{"compound": "gallium arsenide (GaAs)", "space_group": "F-43m", "system": "Si substituting for Ga at the Ga core of an intrinsic (vacancy-type) Frank partial, (111) stacking fault bounded by a 1/3⟨111⟩ partial running along ⟨110⟩, minimum-energy core found, linear defect density 1 per 16.0 Å", "method": "DFT (r2SCAN)", "dNN(Si) at the dislocation core, q = +1 [Å]": 2.35, "Löwdin Q(Si), core site, charge state +1 [e]": 0.27, "core-centre distance of the minimum-energy site, charge +1 [Å]": 3.3, "excess Voronoi cell volume in the defect-free core at its preferred segregation site (charge state +1) [%]": -2.9}